First-principles data

HSE06 run on Ni6Ti7 (R-3m) (remark: doubtful: it includes the strain energy of another functional's geometry) finished: energy of formation = -0.27 eV/atom
r2SCAN run on AlInTe3(010) (Cc), film thickness 12.9 Å finished: ionization energy = 5.24 eV
r2SCAN run on Cu5Ni(11-20) (P-3m1), film thickness 3.8 Å finished: surface energy = 1.95 J/m2
r2SCAN run on ordered ZnIn1.5Al0.5O4 (R-3m) finished: lattice constant a = 6.201 Å, lattice constant c = 14.99 Å
HSE06 run on NbTiZr2N4 (P4mm), Cl at the N position (next to 4 Nb, 1 Ti and 1 Zr), 1 out of 16 finished: density of states within about 0.4 eV of the Fermi level = 0.315 states/eV per atom
LDA run on ZrRhGe (Pnma), (010) surface, 6.0 Å film (remark: doubtful: the cells may differ in a second way, such as a distortion that only some of them made, so their differences needn't come from the stated change) finished: density of states within about 0.2 eV of the Fermi level = 0.669 states/eV per atom
PBEsol run on Li2SrSiO4 (I-42m), neutral Si vacancy, 32-atom cell finished: calculated widest gap near the Fermi level = 4.066 eV, calculated gap between filled and empty levels = 0.000 eV
HISS run on L12 Rh3V, Bi at the Rh position, 1 out of 24 (remark: doubtful: the average over energy may be far from the value at the Fermi level itself, and can even change the other way) finished: density of states within about 0.4 eV of the Fermi level = 0.407 states/eV per atom
PBEsol run on Ni2CoRu3(010) (Cm), film thickness 5.2 Å finished: surface energy = 3.07 J/m2
GAM run on Zr2Pd9Ag (P4/mmm) finished: density of states within about 0.4 eV of the Fermi level = 0.534 states/eV per atom
HSE06 run on ZnIr5W4(101) (P4/mmm), film thickness 11.0 Å finished: work function = 4.42 eV
LAK run on BSi2As(110) (I-42d), film thickness 5.4 Å finished: calculated band gap = 0.00 eV
HSE06 run on NaO2 (Pa-3), (110) surface, 7.7 Å film finished: electron affinity = 2.67 eV
r2SCAN run on Ni2PtFe2Mn (Pm) finished: density of states within about 0.4 eV of the Fermi level = 0.567 states/eV per atom, spin polarisation near the Fermi level = -49.34 %, shear modulus (Hill average) = 57.88 GPa, Young's modulus (Hill average) = 152.2 GPa, largest spin moment on one atom = 3.761 μB, Poisson's ratio (Hill average) = 0.315
PBEsol run on Bi2CoLa4 (Cmmm) finished: volume = 29.4 Å³/atom
BEEF-vdW run on Sn4Ir3RhCa2 (C222), As at the Sn position (site 2 of 3), 1 out of 12 finished: density of states within about 0.4 eV of the Fermi level = 0.506 states/eV per atom
v2-sregTM run on HgPd(001) (P2_13), film thickness 5.2 Å finished: work function = 4.47 eV
r2SCAN run on Co2NbScSb2 (Pmn2_1) finished: mean electron mass = 1.42 m_e
HSE06+D3 run on ZrSe2Br2 (C2/m), Te at the Br position, 1 out of 12 finished: lattice constant a = 6.792 Å, lattice constant b = 12.46 Å, lattice constant c = 7.277 Å, mean distance from the doped site to its 2 nearest neighbours = 2.952 Å, change in volume per atom = 1.232 %
HSE06 run on ordered In0.2Ga0.6Al0.2P (Cm) finished: calculated band gap = 2.14 eV
PBEsol run on Sr2Ag, (101) film, about 10 Å thick, with Ba for the outermost Sr finished: mean distance to the nearest neighbour = 3.155 Å, height between the outermost atoms = 9.061 Å, distance from a replaced site to the nearest atom of the rest of the film = 3.393 Å
BEEF-vdW run on GeCu2O4 (Fddd), Li at the Ge position, 1 out of 4 (remark: not the ground state) finished: density of states within about 0.4 eV of the Fermi level = 0.455 states/eV per atom, spin polarisation near the Fermi level = 16.13 %, net spin moment of the cell = 4.954 μB, largest spin moment on one atom = 0.369 μB
r2SCAN run on Ag7Pd2 (P-62m), Cd at the Ag position (13-fold site), 1 out of 21 (remark: doubtful) finished: substitution energy = -0.48 eV
PBEsol run on Sm2Ti2O5S2 (I4/mmm), (101) surface, 7.5 Å film finished: density of states within about 0.2 eV of the Fermi level = 1.339 states/eV per atom, spin polarisation near the Fermi level = 99.86 %, largest spin moment on one atom = 5.108 μB